BiInMn₂O₆ in R3, No. 146, Sb(Bi), site fraction 1/4 by vdW-DF-C09 => net magnetic moment of the simulation cell (spin only) 34 μB, maximum atom-resolved spin moment 4.363 μB
Ag4CuS2 in R-3m, (0001) surface, 7.1 Å film by PBEsol => DOS within ~0.2 eV of E_F 0.424 states/eV per atom